MgYbGa4 (space group P-6m2), (11-20) surface, 6.5 Å film / SevenNet-0 (machine-learned potential) (remark: doubtful: the cells may differ in a second way, such as a distortion that only some of them made, so their differences needn't come from the stated change) / surface energy: 0.6 J/m^2
Th2N2S (space group P-3m1), (11-20) surface, 12.0 Å film / HSE06 hybrid DFT / surface energy: 1.3 J/m^2
magnesium monosulfide (MgS) (space group P4₂/mnm), (100) surface, 10.2 Å thick / PET-OMat-S (machine-learned potential) / surface energy: 0.4 J/m^2
La₆Sn₃O₂ (space group I4/mmm), (101) surface, 4.8 Å thick / r²SCAN+D3(BJ) / surface energy: 0.9 J/m^2
Nb₅Pd₄Au (space group P4/mmm), (101) surface, 11.1 Å thick / r²SCAN+D3(BJ) (remark: doubtful: it includes the strain energy of another functional's geometry) / surface energy: 2.8 J/m^2
Sc₄GaAlN₂ (space group P6̄m2), (112̄0) surface, 4.8 Å thick / DFT (PBEsol) / surface energy: 1.7 J/m^2
CaYSe2F (space group P4/nmm), (100) surface, 4.0 Å film / DFT (PBEsol) / surface energy: 0.5 J/m^2
high-pressure uranic oxide, (100) surface, 7.8 Å thick / DFT (PBEsol) / surface energy: 0.6 J/m^2